rhenium (P6₃/mmc), Nᵢ center, N at its preferred site, with 6 Re in its coordination shell | DFT-r2SCAN | ħω_min of the three N normal modes (frozen host) 70 meV | second-lowest of the three local vibrational mode energies of N (host atoms fixed) 75 meV | highest N vibrational frequency ħω in the rigid-lattice approximation 75 meV